DFT results

GeSi3 (space group Cm), -3% biaxial strain in the (001) plane by PET-OMAD-S (machine-learned potential) -> strain-induced change in total energy 22.09 meV/atom, average in-plane stress (σxx + σyy)/2 (tensile > 0) -5.899 GPa
Co3Ni2Si10 (space group C2/m), +3% uniaxial strain along [010] by MACE-MPA-0 (machine-learned potential) -> strain-induced change in total energy 6.767 meV/atom, tension-positive uniaxial stress 5.512 GPa
Ni3Au (space group Imm2), +1.5% biaxial strain in the (010) plane, other dimensions held by EAM (force field) -> strain-induced change in total energy 5.188 meV/atom, average in-plane stress (σxx + σyy)/2 (tensile > 0) 4.161 GPa
BaSrZrTiO6 (space group Pmmm), -1.6% uniaxial strain along [010] by rigid-ion Morse (force field) -> strain-induced change in total energy 2.843 meV/atom, tension-positive uniaxial stress -4.253 GPa
MnFeNi6 (space group P4/mmm), +3.6% uniaxial strain along [001], other dimensions held by MEAM (force field) -> strain-induced change in total energy 10.75 meV/atom, tension-positive uniaxial stress 8.219 GPa
In3GaSe3S (space group P3m1), -1% biaxial strain in the (0001) plane by PBE+D3(BJ) -> strain-induced change in total energy 1.676 meV/atom, average in-plane stress (σxx + σyy)/2 (tensile > 0) -0.899 GPa
V2WMoTe8 (space group Pmm2), -0.75% biaxial strain in the (010) plane by rev-vdW-DF2 -> strain-induced change in total energy 1.234 meV/atom, average in-plane stress (σxx + σyy)/2 (tensile > 0) -1.055 GPa
NaSnP (space group P6_3mc), +3% biaxial strain in the (10-10) plane by r2SCAN -> strain-induced change in total energy 9.825 meV/atom, average in-plane stress (σxx + σyy)/2 (tensile > 0) 1.927 GPa
ZrPtSi2 (space group Pmn2_1), +3% biaxial strain in the (001) plane, other dimensions held by MACE-MPA-0 (machine-learned potential) -> strain-induced change in total energy 28.21 meV/atom, average in-plane stress (σxx + σyy)/2 (tensile > 0) 8.739 GPa
BaPb3 (space group R-3m), +0.75% shear strain between [0001] and [11-20] by PET-MAD-S 1.6 (machine-learned potential) -> strain-induced change in total energy 0.091 meV/atom, shear stress component 0.113 GPa
layered hexagonal AlN (space group P63/mmc), +0.75% biaxial strain in the (10-10) plane by rev-vdW-DF2 -> strain-induced change in total energy 1.053 meV/atom, average in-plane stress (σxx + σyy)/2 (tensile > 0) 2.256 GPa
Ga3NO3 (space group R-3m), -1% uniaxial strain along [11-20] by GFN1-xTB (tight binding) -> strain-induced change in total energy 0.594 meV/atom, tension-positive uniaxial stress -1.706 GPa